DFT results

- amorphous InGaZnO<sub>4</sub> (a-InGaZnO<sub>4</sub>), O atom (bonded to 2 In and 1 Ga at 1.90 to 2.09 Å), melt-quench model no. 4, without defects: LAK on r2SCAN geometries (remark: such values missed their lab check; a learned potential made the glass) quadrupole coupling C_Q of ¹⁷O 3.14 MHz